Calculated properties

When Ti incorporated on the Al sublattice in ordered Ga0.5Al0.5Sb (P-4m2, No. 115) (an ordered alloy) is calculated with G₀W₀@r2SCAN + r2SCAN+rVV10 relaxation energies (remark: spin-orbit coupling matters here, and is left out; less sure for a partly filled d or f shell; not converged with the cell's size; not checked against measurements), the (+/0) level relative to the valence band maximum is 0.53 eV. We ran DFT-HSE06 on Li on Zn's site next to interstitial F in InGaZnO4 (P2/m) (with its cations ordered, net spin 4 μB at charge +2 and 3 μB at charge +1) (remark: the same atoms are lower as another defect) and found that its (2+/+) level relative to the valence band maximum is 0.10 eV and its (2+/+) level's depth below the conduction band minimum is 2.92 eV.